{"compound": "TiSi₂", "space_group": "Cmcm", "system": "vacancy-mediated migration of Co, Si-site substitution plus Si vacancy, a < c < b cell convention", "method": "r2SCAN", "remark": "not checked against measurements", "Eb(solute–vacancy), with Eb > 0 for attraction [eV]": -0.18}
{"compound": "Ti₂CN", "space_group": "I4₁/amd", "system": "vacancy-mediated migration of Hf, ordered-alloy cell, substitutional defect at Ti as a complex with a Ti monovacancy", "method": "RPBE on r²SCAN geometries", "remark": "not checked against measurements", "Eb(solute–vacancy), with Eb > 0 for attraction [eV]": 0.14}
{"compound": "RuSi", "space_group": "Pm-3m", "system": "Cu migration by the vacancy mechanism, on Ru's site, paired with a vacancy of Ru", "method": "r2SCAN", "remark": "not checked against measurements", "Eb(solute–vacancy), with Eb > 0 for attraction [eV]": 0.10}
{"compound": "Mo₃Si", "space_group": "Pm3̄n", "system": "vacancy-mediated migration of W, on the Mo sublattice, in a pair with one Mo vacancy", "method": "PBEsol on r²SCAN geometries", "remark": "not checked against measurements", "Eb(solute–vacancy), with Eb > 0 for attraction [eV]": 0.04}
{"compound": "TaN", "space_group": "P6̄m2", "system": "vacancy-mediated migration of Os, on the Ta sublattice, in a pair with one Ta vacancy", "method": "PBEsol on r²SCAN geometries", "remark": "not checked against measurements", "Eb(solute–vacancy), with Eb > 0 for attraction [eV]": 1.69}
{"compound": "Ti₅Si₃", "space_group": "P6₃/mcm", "system": "vacancy-mediated migration of Zr, on the Ti sublattice, in a pair with one Ti vacancy", "method": "optB86b-vdW on r²SCAN geometries", "remark": "not checked against measurements; a structure wasn't relaxed in its final electronic state", "Eb(solute–vacancy), with Eb > 0 for attraction [eV]": 0.02}
{"compound": "Nb₂N", "space_group": "P3̄1m", "system": "vacancy-mediated migration of Zr, on the Nb sublattice, in a pair with one Nb vacancy", "method": "optB86b-vdW on r²SCAN geometries", "remark": "not checked against measurements", "Eb(solute–vacancy), with Eb > 0 for attraction [eV]": 0.02}